We ran GAM on a Si atom occupying a Nb lattice site in δ′-NbN (P63/mmc) (sublattice concentration 1/18) and found that its N(E) within ~0.4 eV of E_F is 0.263 states/eV per atom.

When CaMg5Y4 (P4/mmm) is calculated with PET-OMAD-S (machine-learned potential), the V/N is 27.2 Å^3/atom.